CHC* dissociation into CH* and C* on the Al-terminated NiAl(100) surface
functional: harmonic transition-state theory on r²SCAN+rVV10//rev-vdW-DF2
remark: the same calculation in rev-vdW-DF2 missed its lab check on barriers
log10 of the forward rate constant in s⁻¹ at 200 °C: -3.2
log10 of the forward rate constant in s⁻¹ at 300 °C: -0.4
log10 of the forward rate constant in s⁻¹ at 400 °C: 1.6
log10 of the reverse rate coefficient in s⁻¹ per surface site at 300 °C, for unit coverages of the reacting species: -8.7

amorphous HfO2 with 6.7 OH groups/nm², surface O atom (bonded to 2 Hf, and to Hf of the adsorbate; 1.5 Å below the adsorbate-free surface's top heavy atom) beside the adsorbed product of the step O-H* + O-Hf(C5H5)(NMe2)2* → (O)2Hf(C5H5)(NMe2)* + HNMe2 (earlier: HfCp(NMe2)3 binds at O-H and loses NMe2 as HNMe2), areal coverage of 0.84 per square nanometer
functional: r²SCAN+rVV10
remark: one small patch, and a learned potential made the glass; the product may have lower forms
shortest O-Hf bond distance: 2.04 Å
largest bond length d(O–Hf): 2.23 Å
distance from surface O to the bonded Hf atom of the adsorbate: 2.10 Å

β-Si3N4 (P63/m), Ir on Si's site, charge -1, spin 1, about Cs symmetry, nucleus: N with 3 Si at 1.71 to 1.75 Å, 4.51 Å from the atom with the most spin, mean of 2 alike
functional: HSE06
remark: the ground state is unsure
isotropic hyperfine parameter A_iso of ¹⁴N: 2.08 MHz
dipolar hyperfine coupling T of ¹⁴N (A∥ = A_iso + 2T): 0.33 MHz
¹⁴N quadrupole coupling constant e²qQ/h: -2.33 MHz
electric field gradient asymmetry parameter: 0.30
∫(ρ↑ − ρ↓) dV over the atom's Voronoi cell: 0.012 electrons
s-orbital spin population in the atom's PAW sphere: 0.001 electrons

Ag migration along the Ti-terminated Ir(111)/TiN(111) coincidence interface, coincidence-site match of 16:13 surface cells, θ = 13.9°, TiN strain 0.8%, 0.8%
functional: r²SCAN
remark: this method missed its lab check; an idealized interface; metastable, as the host can rebuild around the defect
segregation energy referenced to the solute's lowest-energy site in bulk Ir (negative values favor segregation): -0.42 eV

oxidation of the Ge–Si bond in SiGe (modeled by the cluster Ge(OH)3-SiH3) by H2O2 combined with HF in aqueous solution, extra explicit H2O: 3, etchant: 1 M and preassociated, oxidation: multistep
functional: ωB97M-V/C-PCM//B3LYP-D4
remark: this method missed its lab check; ωB97M-V's barriers for Ge and SiGe are far above those from measured etch rates
activation free energy at 25 °C (largest rise from the reactants or any earlier minimum): 89.0 kJ mol⁻¹
log10 of the Eyring rate constant per bond (s⁻¹) at 25 °C and 1 M preassociated etchant: -2.8

solid Cr(C10H15N)(CO)3 (C10H15N has SMILES CC(c1ccccc1)N(C)C), P212121 molecular crystal, primitive cell of 4 formula units
functional: rev-vdW-DF2
density ρ: 1.458 g/cm3
minimum cell length: 10.582 Å
intermediate unit cell dimension: 10.786 Å
longest unit-cell edge: 11.384 Å
lowest zone-center optical phonon frequency: 28 1/cm

OH-terminated α-cristobalite SiO2(101) bearing 4.9 single Si–OH groups per square nanometer, C atom (in C9H16HfN2; bonded to H, 2 C and Hf; one of 5 alike) of the adsorbed product of the step O-Hf(C5H5)(NMe2)2* + H → O-Hf(C5H5)(NMe2)(NMeCH2)* + H2 (earlier: HfCp(NMe2)3 binds at O-H and loses NMe2 as HNMe2), areal coverage of 0.61 per square nanometer
functional: HSE06 ΔSCF on r²SCAN+rVV10 geometries
remark: not checked against measurements; the product may have lower forms
C 1s binding energy shift relative to C bonded to H, 2 C and Hf in gas-phase HfCp(NMe2)3: 0.25 eV

Ni/Au(111) (single adatom, 1.5% biaxial compression)
functional: transition-state theory on r²SCAN+rVV10
remark: not checked against measurements; only a scale, as the barrier is under 3 kT
k_hop per path along the easiest direction (T = 250 °C): 1.8e+11 s⁻¹
k_hop per path along the easiest direction (T = 400 °C): 3.4e+11 s⁻¹

Fe-doped zinc-blende AlN (16.7% of cations replaced), no applied stress, one SQS realization with cell contents Al40Fe8N48
functional: r²SCAN+rVV10
remark: not checked against measurements; an electronic state is unsure
relative energy with respect to the wurtzite phase: 41.6 meV per formula unit

amorphous 1:3:6 indium-gallium-zinc oxide, O atom (bonded to 1 Ga and 2 Zn at 1.87 to 1.96 Å), no defects, quench #7
functional: LAK on r²SCAN geometries
remark: such values missed their lab check; a learned potential made the glass
NQCC C_Q for ¹⁷O: 4.66 MHz

Ge, complex formed by substitutional carbon and substitutional carbon (C(Ge)–C(Ge)), total magnetization (μB): 1 for q = -1, 0 for q = -2
functional: DD-r²SCAN + one-dimensional multiphonon theory with HSE06 coupling
remark: the spin is unsure; the pair isn't bound at some charges; such values missed their lab check badly, and real capture can be far faster
σn(T = 300 K) for direct multiphonon capture of an electron at a defect of charge -1: 6.9e-16 cm²

amorphous InGaZnO4 with 6.9 OH/nm², band of the bend of OH bonded to Al and In (the higher in wavenumber of 2 such; one mode per cell) at the reacting site before the step O-AlCl2* + H2O → O-AlCl(OH)* + HCl (earlier: AlCl3 monomer binds at O-H and loses Cl as HCl), cell area 1.2 nm²
functional: r²SCAN+rVV10
remark: such values missed their lab check in r2SCAN+rVV10; one small patch, and a learned potential made the glass
vibrational frequency in the harmonic approximation: 1212 1/cm
harmonic band position after H → D exchange: 878 1/cm

monoclinic O2Zr, complex formed by nitrogen replacing oxygen and nitrogen replacing oxygen (N(O)–N(O)), charge +1, spin 1/2, on the O site with 3 Zr at a mean 2.09 Å and the O site with 3 Zr at a mean 2.09 Å, about C1 symmetry, nucleus: Zr with 6 O at 2.09 to 2.27 Å and 1 N at 2.22 Å, 3.03 Å from the atom with the most spin
functional: DD-PBE0 on HSE06 geometries
quadrupolar coupling constant of ⁹¹Zr: -28.9 MHz
∫(ρ↑ − ρ↓) dV over the atom's Voronoi cell: 0.038 electrons

bare RuAl(110), C atom (bonded to H and 2 C, and to Ru of the surface; one of 2 alike) of intact adsorbed RuCp2, coverage 1.00 per nm²
functional: r²SCAN ΔSCF on r²SCAN+rVV10 geometries
remark: its lab check passed, but had no case like this; partly dissociated, with a bond stretched by over 18%; at best metastable, as a reacted form is lower
C 1s core-level binding energy relative to EF (calibrated against one experimental peak): 283.88 eV

non-crystalline Ga-Zn oxide of metal composition Ga:Zn = 1:2, O atom (bonded to 2 Ga and 1 Zn; 3.20 Å from the defect) at an O vacancy with one H 2.8 Å away (charge -1; as H on metal; the missing O was bonded to 3 Ga; the metals nearest to the vacant site are Ga at 1.5 Å, Ga at 1.6 Å, Ga at 2.5 Å, Zn at 3.3 Å and Zn at 3.7 Å)
functional: r²SCAN
remark: not checked against measurements; a learned potential made the glass; metals trap two of the electrons, and in HSE06 such forms are almost never as stable as charge +1; without the cell's charged background, about 0.2 eV higher per unit of positive charge; with the core hole its sign may differ
initial-state O 1s core-level binding energy shift relative to the O average in the defect-free film: -0.11 eV
O 1s binding energy shift without final-state effects, relative to the same atom in the absence of the defect: -0.64 eV

the gas-phase dissociative electron attachment e⁻ + BMe2(hfac) → BMe(hfac)⁻ + CH3, hfac: hexafluoroacetylacetonato
functional: r²SCAN-D4//ωB97X-D3(BJ)
remark: not checked against measurements
thermodynamic energy threshold E_thr at 0 K: -0.24 eV

CH3CCH/Rh(100)
functional: rev-vdW-DF2
zero-point energy change on adsorption (ΔZPE): 0.03 eV
net adsorbate charge (Bader partitioning of the electron density): -0.28 e
work function change upon adsorption at one adsorbate per 1.16 nm²: -0.41 eV
ω_max of the adsorbate (harmonic): 3008 1/cm

Ti_int inside the layer in free-standing TiS3 monolayer
functional: r²SCAN+rVV10
remark: depends on the cell's size; a carrier spreads over the cell; the same atoms are lower as another defect; not checked against measurements
binding energy of the free neutral atom to the sheet (positive if bound): 5.42 eV

gas-phase reaction Mo(CO)5 + SiH(OSiH3)3 → MoH(Si(OSiH3)3)(CO)5, second reactant: a molecular model of a hydride; surface modeled: silica
functional: r²SCAN-D4//ωB97X-D3(BJ)
remark: not checked against measurements; the bond is only partly broken in the product
molar reaction enthalpy ΔrH at T = 298 K: -70.1 kJ mol⁻¹

bulk InF3 (R-3c), etch reaction InF3(s) + 2 Htfac(g) → InF(tfac)2(g) + 2 HF(g) (tfac = trifluoroacetylacetonate)
functional: rev-vdW-DF2//r²SCAN+rVV10
remark: only r2SCAN+rVV10 has a lab check's verdict
overall reaction energy, normalized per atom removed: 1.93 eV

amorphous 4:1:1 indium-gallium-zinc oxide, In atom (bonded to 5 O; to 6 O without the defect; 3.64 Å from the defect) at two interstitial H from a split H2 (charge 0; as one H on metal and a hydroxyl; the metals nearest to either H are In at 1.8 Å, In at 2.6 Å, In at 2.6 Å, In at 2.6 Å and In at 2.7 Å)
functional: LAK on r²SCAN geometries
remark: such values missed their lab check, which had only other elements; a learned potential made the glass
indium-115 quadrupolar coupling C_Q: -129 MHz

gaseous SiF2BrI, name: bromodifluoroiodosilane
functional: G0W0@ωB97X-D3(BJ)//ωB97X-D3(BJ)
negative of the energy of occupied level 7 relative to vacuum, counted from the highest, degenerate levels grouped: 16.4 eV
negative of the energy of occupied level 8 relative to vacuum, counted from the highest, degenerate levels grouped: 17.3 eV
negative of the energy of occupied level 9 relative to vacuum, counted from the highest, degenerate levels grouped: 18.2 eV
negative of the energy of occupied level 10 relative to vacuum, counted from the highest, degenerate levels grouped: 19.8 eV

hexagonal BN, boron-site vacancy (V(B)), total magnetization (μB): 1 for q = 0, 2 for q = -1
functional: HISS
remark: may be a broken-symmetry spin state; such barriers missed their lab check, and real ones can be far lower
classical barrier for hole capture at charge state -1 (configuration-coordinate diagram): 1.87 eV
non-radiative hole-capture barrier by Marcus theory, starting from charge state -1: 1.73 eV

cubic Mo3Si (Pm-3n, No. 223), vacancy-assisted yttrium migration, substituting for Mo, as a complex with a vacant Mo site
functional: r²SCAN
Bader charge on Y in the most stable configuration: 1.48 e
magnetic moment of Y in the lowest-energy state: 0 μ_B
relaxation volume Ω_rel of the lowest-energy state: 2.0 Å^3
shortest Y-Si distance in the lowest-energy state: 2.69 Å
shortest Y-Mo distance in the lowest-energy state: 2.91 Å

Ba-doped polar orthorhombic Hf0.5Zr0.5O2 (Pca2₁) with Ba on 3.12% of cation sites and charge-compensating vacancies on 1.56% of O sites, film constrained in plane to the (001) net of the polar phase, biaxially strained by 0%, own lowest-energy orientation, alloy modeled by one Zr16Hf15BaO63 SQS
functional: LDA
remark: not checked against measurements
energy difference from the polar Pca2_1 film, E − E_film(Pca2_1): 0.0 meV per formula unit

amorphous In-Ga-Zn oxide (In:Ga:Zn = 10:1:1), In atom (bonded to 5 O; to 6 O without the defect; 1.91 Å from the defect) at an O vacancy with one H 3.1 Å away (charge -1; as H on metal; the missing O was bonded to 4 In; the metals nearest to the vacant site are In at 1.7 Å, In at 1.9 Å, In at 2.2 Å, In at 3.1 Å and In at 3.7 Å)
functional: LAK on r²SCAN geometries
remark: such values missed their lab check, which had only other elements; a learned potential made the glass; it may ionize in a larger cell; metals trap two of the electrons, and in HSE06 such forms are almost never as stable as charge +1
indium-115 quadrupolar coupling C_Q: -239 MHz

bixbyite O3Y2, complex formed by germanium replacing yttrium and calcium replacing yttrium (Ge(Y)–Ca(Y)), charge +2, spin 1, on the Y site with 6 O at a mean 2.28 Å and the Y site with 6 O at a mean 2.28 Å, about C1 symmetry, nucleus: O with 4 Y at 2.21 to 2.37 Å, 6.49 Å from the atom with the most spin
functional: HSE06
smallest-magnitude principal value of the ¹⁷O hyperfine tensor: -0.68 MHz
principal component of A(¹⁷O) with the second-largest magnitude: -0.77 MHz
largest-magnitude principal value of the ¹⁷O hyperfine tensor: -23.1 MHz
core correction A1c to the ¹⁷O Fermi-contact hyperfine coupling: 6.34 MHz

adsorbate-free InN(11-20), reaction C3H8(g) → CH(CH3)2* + H* (dissociative adsorption; CH(CH3)2 goes to the In atom and H to the N atom) at two bonded surface atoms (bare In and bare N), 1.40 nm² surface cell
functional: r²SCAN+rVV10
remark: the saddle covers only part of the step
Bader charge of reacting N (TS): -1.43 e
Bader charge of reacting In (TS): 1.41 e
Bader charge of reacting C (TS): -0.30 e
Bader charge of reacting H (TS): 0.35 e

gaseous MoCl3(NCMe)2⁻, quintet, in loosely held pieces, anion of: bis(acetonitrile)trichloromolybdenum
functional: ωB97M-V//ωB97X-D3(BJ)
remark: a ground state's spin is unsure
spin-state splitting E_triplet − E_quintet (no ZPE): 0.09 eV

In2O3 in the amorphous phase, In atom (bonded to 5 O; to 6 O without the defect; 2.18 Å from the defect) at an O vacancy (charge 0; the missing O was bonded to 4 In; nearest metals In at 1.8 Å, In at 1.9 Å, In at 2.2 Å, In at 2.9 Å and In at 3.5 Å)
functional: r²SCAN
remark: such values missed their lab check, which had only other elements; a learned potential made the glass; it may ionize in a larger cell
indium-115 quadrupolar coupling C_Q: -200 MHz
quadrupolar asymmetry parameter ηQ: 0.82

reaction Cu(P(CH3)3)(acac)* → Cu(CH3C(O)CHC(CH2)O)(P(CH3)3)* + H* on Al-terminated θ-CuAl2(001) precovered with 21.9 Cu per nm², 1.83 nm² cell, acac: acetylacetonate
functional: harmonic transition-state theory on RPBE//rev-vdW-DF2
remark: the surface itself rearranges; counts from the reactant's rearranged layer; the top may be too high, as its layer is in a higher form than the reactant's; the layer is metastable; may be too fast, as any rise to the separated fragments isn't counted
log10 of the fraction of gas-phase collisions with the surface that lead to reaction at 300 °C: -13.4

AlN, complex formed by carbon replacing nitrogen and boron replacing aluminum (C(N)–B(Al)), charge +2, spin 1/2, about Cs symmetry, nucleus: N with 4 Al at 1.86 to 1.93 Å, 3.32 Å from the atom with the most spin, mean of 2 alike
functional: r²SCAN on HSE06 geometries
remark: in a test radical the isotropic part was over 25% off the all-electron value
isotropic hyperfine parameter A_iso of ¹⁴N: 4.85 MHz
dipolar hyperfine coupling T of ¹⁴N (A∥ = A_iso + 2T): 1.47 MHz